DFT results

Within DFT-r2SCAN, orthorhombic TaPt2 (Pnma) is found to have an enthalpy of formation of -0.67 eV per atom.
Within DFT-r2SCAN, tetragonal Pt3Al (I4/mmm) is found to have a calculated band gap Eg of 0.00 eV.
Mg14W14N28H (P-6) was studied in DFT-r2SCAN, where its magnetic moment per atom equals 0.00 μB per atom.
Within r2SCAN+U, monoclinic Mg5VO6 (C2/m) is found to have a bulk modulus B of 170 GPa.
tetragonal Ba3SiO5 (I4/mcm) was studied in DFT-HSE06, where its calculated band gap Eg equals 5.04 eV.
TlDyS2 (R-3m) was studied in the study of doping limits (r2SCAN+rVV10, against HSE06's band edges), where its p-type Fermi-level pinning energy above the valence-band maximum equals -0.86 eV, its n-type dopability limit below the conduction-band minimum (CBM) equals 0.61 eV and its higher of the two doping limits, each measured into the gap from its band edge equals 0.61 eV.
Within DFT-r2SCAN, a dilute P impurity in orthorhombic Pt3AlSi5 (Imm2) is found to have an enthalpy of dissolution per P atom of 0.62 eV, an enthalpy of dissolution per P atom at saturation of 1.27 eV, a V(cell with one P solute) − V(pristine cell) of 1.3 Å^3 and a heat of solution at saturation minus that from the element of 0.64 eV.
The (101) surface plane of triclinic (NH4)3CsSn4F12 (P1) was studied in DFT-r2SCAN, where its surface energy per unit area equals 0.18 J m⁻².
orthorhombic ZrSn2O6 (Cmmm) was studied in DFT-HSE06, where its calculated Eg (direct) equals 3.40 eV, its calculated band gap with SOC equals 3.41 eV, its crystallographic density Dx equals 6.38 g/cm3 and its energy above the convex hull of competing phases equals 23 meV atom⁻¹.
Within r2SCAN+rVV10, monoclinic K3NaZn12O14 (Pm) is found to have a calculated band gap Eg of 1.26 eV.
Within HSE06+D3, tetragonal RbAgTe (P4/nmm) is found to have a calculated Eg (direct) of 1.76 eV, a calculated band gap with SOC of 1.48 eV, a crystallographic density Dx of 5.87 g/cm3 and an energy above the convex hull of competing phases of 9 meV atom⁻¹.
Within DFT-r2SCAN, tetragonal Cu2MoO4 (P4/nbm) is found to have a bulk modulus B of 62 GPa.